Computed values

Crystal, Symmetry, Case, Method, Remark, Result, measured
NiCuO2, No. 63, -, r²SCAN+U, -, formation energy -1.0 eV atom⁻¹, -
MoY2N4, No. 70, -, r²SCAN, -, calculated band gap Eg 1.3 eV, -
TaRuLi2O6, No. 7, (100) slab, r²SCAN, may be polar, surface energy 1.0 J/m^2, -
Ag22Cd17S8, P-4m2, -, HSE, -, calculated band gap Eg 0.0 eV, -
VTi2O4, No. 1, -, r²SCAN+U, -, magnetic moment per atom 0.2 μB/atom, -
NiCuO3, No. 65, (110) slab, r²SCAN, -, surface energy 0.9 J/m^2, -
Ag2IrWO6, Cmcm, -, r²SCAN, -, atomic volume 12 Å³/atom, -
Ca3Mn2Si4O14, C2/c, -, r²SCAN+U, -, theoretical density 3.46 g/cm³; formation energy with respect to competing phases 7 meV/atom, -
Pd2Sn, Pnma, -, r²SCAN, -, calculated band gap Eg 0.0 eV, "band gap 0 eV (C37, a metal, no gap)"
Zr2GeO2, No. 2, -, r²SCAN, -, atomic volume 15 Å³/atom, -
Cr2Se3 (chromium(III) selenide), No. 15, -, r²SCAN+rVV10, -, formation energy -0.8 eV atom⁻¹, Cr2Se3 (γ): formation enthalpy -246.7 kJ/mol (298 K)
CoMn2Ge, No. 119, (112) slab, r²SCAN, -, vacuum work function 4.4 eV, -
Ti2Mg2Se5, No. 15, -, r²SCAN+rVV10, -, theoretical density 4.72 g/cm³; formation energy with respect to competing phases 63 meV/atom; cohesive energy 4.35 eV atom⁻¹, -
MnFe3In4O12, Pmmn, -, r²SCAN+U, -, maximum local magnetic moment 3.86 Bohr magnetons; Js 0.00 T; ferromagnetic stabilization energy relative to the lowest competing magnetic order -181 meV per magnetic atom, -
Pd4NiSr, No. 187, (11-20) slab, r²SCAN, -, surface energy 1.4 J/m^2, -
CaB2O4 (calcium metaborate), No. 4, -, r²SCAN, -, theoretical density 3.32 g/cm³; formation energy with respect to competing phases 43 meV/atom; cohesive energy 6.58 eV atom⁻¹, "CaB2O4 (calciborite, Pccn): density 2.885 g/cm³ (X-ray density)"